{"compound": "Cs2MgI2Cl2", "space_group": "I4/mmm", "system": "-0.75% uniaxial strain along [100]", "method": "r²SCAN+D3(BJ)-ATM", "elastic strain energy [meV per atom]": 0.140, "uniaxial stress (+ tensile, − compressive) [GPa]": -0.164}
{"compound": "SnGe7Si4", "space_group": "P1, No. 1", "system": "(001) plane strained biaxially by +1.6%, remaining dimensions unchanged", "method": "GFN1-xTB (tight binding)", "elastic strain energy [meV per atom]": 6.476, "average in-plane stress (tensile positive) [GPa]": 2.590}